DFT results

1. surface reaction H2O(ad) → OH(ad) + H(ad) on ethylbenzene-modified Ru(10-15) (1.8 molecules nm⁻²), 1.69 nm² cell, PhEt: ethylbenzene: r2SCAN+rVV10//rev-vdW-DF2 (remark: not checked against measurements) reaction energy (each species adsorbed separately) -0.99 eV
2. gas-phase ligand exchange TaH3Cp2 + AlH3 → TaH4Cp + AlH2Cp: transition-state theory with Eckart tunneling on r2SCAN-D4//ωB97X-D3(BJ) (remark: not checked against measurements; in ωB97M-V at 300 °C it's limited by the products' separation, so only an upper bound; part of the path wasn't followed, so the barrier may be higher) log10 of the rate constant in cm³ molecule⁻¹ s⁻¹ (100 °C, high-pressure limit) -30.8, log10 of the rate constant in cm³ molecule⁻¹ s⁻¹ (200 °C, high-pressure limit) -25.5, log10 of the rate constant in cm³ molecule⁻¹ s⁻¹ (300 °C, high-pressure limit) -22.0, log10 of the rate constant in cm³ molecule⁻¹ s⁻¹ (400 °C, high-pressure limit) -19.6
3. zinc-blende AlAs [F-43m], C on As's site next to a vacancy of As, charge +2, Cs symmetry: PBEsol at r2SCAN's lattice (remark: the structure may be metastable in r2SCAN) mean distance from C to 3 Al neighbours (for the defect's C, 64-site cell, one k-point) 1.996 Å
4. N1 Ti1 [Fm-3m, cubic], open step along [11-2] on the N-terminated (111) surface, monolayer-high unreconstructed step from the (7 11 9) vicinal surface, terrace width 13.4 Å, second most stable edge termination in PBEsol for μ midway between the elemental limits, lowest-coordinated edge atom N (CN 2), stoichiometric: LDA on rescaled PBEsol geometries (remark: such dipoles came out smaller than the few measured ones) step dipole moment per period (positive if it lowers the work function) 0.752 D
5. Pca2_1 HfO2 (011) slab in vacuum (8 cation layers), bulk P along [001], NH-substituted surfaces (3 O replaced per 37 Å² on each): one-shot HSE06 on r2SCAN+rVV10 orbitals and geometries (remark: not checked against measurements; it may have no barrier to the lower form; sensitive to the arrangement of H; only metastable; the k-mesh can miss a band edge) ionisation energy (polarization's negative face) 5.17 eV, electron affinity (polarization's negative face) 1.69 eV
6. slab of AlN(0001) passivated with OH on ¾ of its uppermost Al atoms and H2O on the remaining ¼, at an added HF coverage of 6.0 per nm², 1.00 nm² surface cell: r2SCAN+rVV10 (remark: a rebuilt layer, which a real surface needn't reach; from a provisional projection; the polar slab has an unscreened field; the starting surface has a lower form) mean F-Al ICOHP (added F bonded to 1 Al) -7.26 eV, mean F-Al bond order ICOBI (added F bonded to 1 Al) 0.56
7. Hf1 O4 Zr1 [Pc, monoclinic], Cr(Hf) center, polar orthorhombic phase, Hf and Zr in alternate (001) planes, charge 0, spin 1, about C1 symmetry, nucleus: O with 1 Cr at 1.97 Å, 2 Zr at 2.15 to 2.28 Å and 1 Hf at 2.40 Å, 1.97 Å from the atom with the most spin: HSE06 principal ¹⁷O hyperfine value (smallest in size) -1.88 MHz, principal ¹⁷O hyperfine value (middle in size) 2.34 MHz, principal ¹⁷O hyperfine value (largest in size) 12.9 MHz, core-polarization part of the isotropic ¹⁷O hyperfine coupling -2.88 MHz
8. monoclinic ZrO2 [P21/c], Ca on Zr's site next to Cl on O's site, charge -2, spin 1/2, on the O site with 3 Zr at a mean 2.09 Å, about C1 symmetry, nucleus: Ca with 6 O at 2.21 to 2.45 Å and 1 Cl at 2.66 Å, part of the defect, 3.63 Å from the atom with the most spin: DD-PBE0 on HSE06 geometries quadrupole coupling eQVzz/h of ⁴³Ca -2.70 MHz, net spin on the atom (in its Voronoi cell) 0.001 electrons